tantalum oxyphosphate (TaO(PO<sub>4</sub>)) (Imm2)
functional: r2SCAN, for one domain at 0 K
magnitude of the longitudinal piezoelectric coefficient d<sub>33</sub> along c: 32.2 pC/N

strontium selenite (SrSeO<sub>3</sub>) (Pnma)
functional: the Bethe-Salpeter equation (on r2SCAN's bands)
first bright exciton's total oscillator strength: 0.92 per nm³
ΔE<sub>ST</sub>: 781.5 meV
f<sub>osc</sub> (first bright exciton, optimal polarization): 2.8 per nm³
BSE binding energy of the lowest singlet exciton: 1.246 eV
E(first bright exciton) − E(S<sub>1</sub>): 0.000 meV
E(first non-dark singlet) − E(S<sub>1</sub>): 0.000 meV

BeCaSi (P-6m2)
functional: r2SCAN+rVV10
net spin moment: 0.00 μB/atom

MoMg<sub>3</sub>O<sub>6</sub> (R3)
functional: r2SCAN+U
atomic volume: 10.5 Å3/atom

WBe<sub>2</sub>ZnN<sub>4</sub> (Pc)
functional: hybrid DFT (HSE06)
theoretical bandgap energy: 3.74 eV

PbInCl3 (R3c)
functional: DFT (r2SCAN)
atomic volume: 31.7 Å3/atom

CuNa<sub>2</sub>RbO<sub>2</sub> (I4/mmm)
functional: r2SCAN+rVV10
formation energy from the elements: -1.24 eV per atom

indium(I) tetrafluoroborate (InBF<sub>4</sub>) (F-43m)
functional: hybrid DFT (HSE06)
formation energy from the elements: -2.65 eV per atom

ordered Cd<sub>0.5</sub>Zn<sub>0.5</sub>Sb<sub>2</sub> (F222)
functional: r2SCAN+rVV10
total (electronic + ionic) dielectric constant: 31.1

CuBaSeF (P4/nmm)
functional: hybrid DFT (HSE06)
formation energy from the elements: -2.23 eV per atom

Li<sub>3</sub>C<sub>2</sub>N<sub>3</sub>O (R3m)
functional: hybrid DFT (HSE06)
theoretical bandgap energy: 4.21 eV

Ba<sub>3</sub>NTe (P6<sub>3</sub>/mmc)
functional: DFT (PBE)
maximum on-site magnetic moment: 0.02 μB
magnetization: 0.03 T
unsigned degree of spin polarisation at E<sub>F</sub>: 22 %

La<sub>2</sub>NI<sub>2</sub>Br (Ibam), temperature: 300
functional: Boltzmann equation in PET-MAD, on a structure that the potential relaxed and DFT didn't
average lattice thermal conductivity at 300 K from the Boltzmann transport equation with a machine-learned potential: 0.87 W/mK
maximum directional lattice thermal conductivity κ<sub>lat</sub> at T = 300 K (BTE with MLIP force constants): 1.60 W/mK
MLIP-BTE phonon thermal conductivity at 300 K, minimised over all directions: 0.37 W/mK
ratio of largest to smallest principal lattice thermal conductivity at 300 K from the phonon Boltzmann equation with a machine-learnt potential: 4.26
Tr(κ<sub>L</sub>)/3 of the isotope-pure crystal at 300 K from the phonon Boltzmann equation with an ML interatomic potential: 0.88 W/mK
average phonon broadening relative to mode frequency at 300 K from the BTE with a machine-learning force field: 4.6 %

AlCu<sub>2</sub>BSe<sub>4</sub> (I-4)
functional: hybrid DFT (HSE06)
atomic volume: 19.4 Å3/atom

BiPoF (R-3m)
functional: r2SCAN with spin-orbit coupling
E<sub>inv</sub> (r2SCAN, negative for inverted bands): -0.22 eV

Bi<sub>2</sub>BaO<sub>4</sub> (Cmme)
functional: DFT (r2SCAN)
net spin moment: 0.00 μB/atom